## Ca<sub>2</sub>AlF<sub>7</sub> in Pnma
HSE06 results
calculated minimum vertical gap between the valence and conduction bands: 9.67 eV

## NaSr3RuO6 in R-3c
HSE06 results
calculated minimum vertical gap between the valence and conduction bands: 2.93 eV